Calculated properties

## GeSb2Se2Te2 [Imm2], at 0.5 GPa
PBEsol results
V/N: 28.2 Å³ per atom

## HgMn2SeTe2 [P3m1]
revPBE results
remark: not the ground state
largest local magnetic moment (spin contribution): 4.287 μB

## Nb2CS [Pmc21], at 4.5 GPa
PBEsol results
V/N: 14.1 Å³ per atom

## PtCo2NiB4 [Pm], -0.5% isotropic strain within the (100) plane
PET-OMat-S (machine-learned potential) results
E_strained − E_unstrained: 0.468 meV/atom
half-trace of the in-plane stress tensor (compression negative): -1.771 GPa

## PbZnSSe [Pmm2]
LDA results
remark: doubtful: it includes the strain energy of another functional's geometry
ΔH_f: -0.45 eV/atom

## Cd2CrGe2 [Imm2]
BLYP results
V/N: 24.4 Å³ per atom

## NaHgP [P63mc]
PBEsol results
mass density: 5.566 g/cm3
mean NN distance: 2.626 angstrom
a-axis length: 4.334 angstrom
lattice constant c: 9.338 angstrom
average Hg-site bond length (3 nearest neighbors): 2.513 angstrom

## Nb2WHfO8 [C2/m]
PET-OMat-S (machine-learned potential) results
bulk modulus B_0: 210 GPa

## rhombohedral BiFeO3 [R3c], +1.5% biaxial strain in the (0001) plane
PBEsol results
magnetization M: 0.00 μB/atom
measured: BiFeO3 (perovskite): saturation moment per atom = 0.01 μB (in a saturating field, 5 K, weak ferromagnetism of canted antiferromagnet, epitaxial film, SQUID magnetometry)

## WS2, free-standing 2D crystal
LDA results
mean in-plane stiffness (2D Young's modulus): 152.6 N/m

## AlGa3P4 [P-43m], +3% isotropic strain within the (001) plane
PBEsol results
mass density: 3.593 g/cm3
mean NN distance: 2.382 angstrom
shortest bond length from P to its first coordination sphere: 2.380 angstrom
longest P bond length in the first coordination shell: 2.385 angstrom
perpendicular strain ε_⊥ along the (001) normal: -2.872 %

## TaMoS2Se2 [Pm]
optB88-vdW results
computed bandgap: 0.00 eV

## Ga4HfO8 [C2/m]
PBEsol results
V/N: 11.7 Å³ per atom

## RbKFeF5 [C2/m]
PBE+U results
magnetization M: 0.00 μB/atom

## WMoS2Te2 [P-6m2]
PBE+D3(BJ) results
ΔH_f: -0.54 eV/atom

## Sr2ZrHfO6 [P4/mmm]
PBE results
effective mass of electrons: 0.52 m_0

## TiSi2 [I4/mmm]
PW91 results
remark: doubtful: it includes the strain energy of another functional's geometry
energy per atom referenced to the Fddd structure: 193.1 meV/atom

## ZrCl4 [P2/c]
PBE+D3(BJ) results
remark: doubtful
directionally averaged hole effective mass (harmonic mean): 1.810 m_0

## NaLiVO2 [Cm]
MACE-MPA-0 (machine-learned potential) results
bulk modulus B_0: 42 GPa

## AuBiO2 [P4mm]
r2SCAN results
remark: doubtful: it includes the strain energy of another functional's geometry
ΔH_f: -0.35 eV/atom

## LaBiSc2O6 [I-42m]
PBE results
computed bandgap: 2.21 eV

## IrAg3 [Pmm2], keeping the CoAg3 lattice
PBEsol results
computed bandgap: 0.00 eV

## GaAlN2 [Cm]
PBEsol results
ΔH_f: -1.07 eV/atom

## SnPtSe4 [P-3m1]
r²SCAN+D3(BJ) results
mass density: 7.344 g/cm3
mean NN distance: 2.610 angstrom
a-axis length: 3.769 angstrom
lattice constant c: 11.57 angstrom
average Pt-site bond length (6 nearest neighbors): 2.523 angstrom